trigonal titanium molybdenum nitride TiMoN<sub>2</sub> in P-3m1 / PBE / average Fermi velocity 3.653 10⁵ m/s
hcp Ni in P63/mmc / PBE (remark: doubtful) / average Fermi velocity 2.195 10⁵ m/s